Calculated properties

[revPBE] NbC2 (P6/mmm): electronic DOS in a window of about ±0.2 eV centered on the Fermi energy = 0.464 states/eV per atom, average electron speed at the Fermi level = 7.800 10⁵ m/s